First-principles data

Task: estimate the r²SCAN result for the (011) surface plane of orthorhombic CaCu2Al5 (space group No. 71) (outermost layer half a layer of Ca, subsurface Al).
Answer: average surface stress (fxx + fyy)/2 (positive in tension) 0.9 N/m